Computed values

When thermal ALD of Ni2Al3 on Al-terminated Ni2Al3(10-11) from Ni(Me-amd)2, then AlH(CH3)2 (doses: 10 Pa for 2 s then 100 Pa for 10 s, with 5 s purges, Me-amd: N,N'-dimethylacetamidinate) is calculated with a mean-field microkinetic model on rev-vdW-DF2 (worse than guessing on published processes) (remark: this model missed its lab check; growth from the precursor alone may be false; the precursor already loosens a ligand as it lands; the model has no sink for the precursor's carbon, so any that stays limits growth; saturation is unsure, as dense layers rebuild the surface; by-products leave only because the model's crowding weakens their binding; the cycles deposit an excess of the co-reactant's metal, off the film's composition, with solid AlN favoured; the co-reactant alone keeps depositing its own metal), the net number of Al atoms deposited per unit area per cycle at 300 °C is 210000 atoms/nm² and the net number of Ni atoms deposited per unit area per cycle at 300 °C is 4.5 atoms/nm². When thermal ALD of CuAl2 on Al/Cu-terminated θ-CuAl2(101) from Cu(dmap)2, then AlI3, then H2 (doses: 10 Pa for 2 s then 100 Pa for 10 s then 100 Pa for 10 s, with 5 s purges, dmap: 1-dimethylamino-2-propoxide) is calculated with a mean-field microkinetic model on rev-vdW-DF2 (worse than guessing on published processes) (remark: this model missed its lab check; the precursor already loosens a ligand as it lands; the model has no sink for the precursor's carbon, so any that stays limits growth; saturation is unsure, as dense layers rebuild the surface; no growth of CuAl2, with solid C favoured; that may be false, as this functional puts deposition too far uphill; not yet steady), the net number of Al atoms deposited per unit area per cycle at 100 °C is -0.021 atoms/nm² and the net number of Cu atoms deposited per unit area per cycle at 100 °C is -0.047 atoms/nm².